HSE06, on the structure from r²SCANh, of the electrons alone, at long wavelengths predicts that Tl3TaO4 [Imm2] has a HSE06 refractive index of 2.097 and a HSE06 birefringence of 0.029.
HSE06, on the structure from r²SCANh, of the electrons alone, at long wavelengths gives SnNb2O6 [C2/c] a HSE06 refractive index of 2.389 and a HSE06 birefringence of 0.247.
HSE06, on the structure from r²SCAN+U+rVV10, of the electrons alone, at long wavelengths predicts that Li3Mn2Cl8 [P2/c] has a HSE06 refractive index of 1.821 and a HSE06 birefringence of 0.172.
HSE06, on the structure from r²SCAN+U, of the electrons alone, at long wavelengths gives BaCo2(AsO4)2 [P-3] a HSE06 refractive index of 1.662 and a HSE06 birefringence of 0.005.
HSE06, on the structure from r²SCANh, of the electrons alone, at long wavelengths predicts that ErBiO3 [R3c] has a HSE06 refractive index of 2.126 and a HSE06 birefringence of 0.027.
HSE06, on the structure from r²SCAN, of the electrons alone, at long wavelengths gives grossular (Ca3Al2Si3O12) a HSE06 refractive index of 1.726 and a HSE06 birefringence of 0.000. When Ca3Al2Si3O12 (Ia-3d) is measured, the refractive index is 1.734 (grossular, at 589 nm, synthetic).
HSE06, on the structure from r²SCANh, of the electrons alone, at long wavelengths predicts that AgAlGeSe4 [I-4] has a HSE06 refractive index of 2.535 and a HSE06 birefringence of 0.014.
HSE06, on the structure from r²SCAN+U, of the electrons alone, at long wavelengths predicts that Na5Mg3Sb2O10 [P1] has a HSE06 refractive index of 1.798 and a HSE06 birefringence of 0.118.
HSE06, on the structure from r²SCANh, of the electrons alone, at long wavelengths gives YSc3O6 [Ia-3] a HSE06 refractive index of 1.963 and a HSE06 birefringence of 0.000.
HSE06, on the structure from r²SCAN, of the electrons alone, at long wavelengths predicts that CdAlSbTe [R3m] has a HSE06 refractive index of 2.948 and a HSE06 birefringence of 0.042.
HSE06, on the structure from r²SCANh, of the electrons alone, at long wavelengths predicts that pyroxene-type BiGaO3 has a HSE06 refractive index of 2.118 and a HSE06 birefringence of 0.113.
HSE06, on the structure from r²SCAN+rVV10, of the electrons alone, at long wavelengths gives Cd3Nb6O11 [P-3m1] a HSE06 refractive index of 2.748 and a HSE06 birefringence of 0.037.
HSE06, on the structure from r²SCANh, of the electrons alone, at long wavelengths gives Y3Ga5O12 [Ia-3d] a HSE06 refractive index of 1.910 and a HSE06 birefringence of 0.000. As measured, it has a refractive index of 1.93 (single crystal, at 633 nm).
HSE06, on the structure from r²SCANh, of the electrons alone, at long wavelengths gives ordered Ba0.25Sr0.75TiO3 [I4mm] a HSE06 refractive index of 2.231 and a HSE06 birefringence of 0.047.
HSE06, on the structure from r²SCAN+U, of the electrons alone, at long wavelengths predicts that SrNi4O8 [R-3m] has a HSE06 refractive index of 2.414 and a HSE06 birefringence of 1.042.
HSE06, on the structure from r²SCAN, of the electrons alone, at long wavelengths predicts that pyrochlore-type La2Zr2O7 has a HSE06 refractive index of 2.044 and a HSE06 birefringence of 0.000.
HSE06, on the structure from r²SCANh, of the electrons alone, at long wavelengths gives monoclinic ZnWO4 a HSE06 refractive index of 2.121 and a HSE06 birefringence of 0.139. Experimentally, it has a refractive index of 2.2.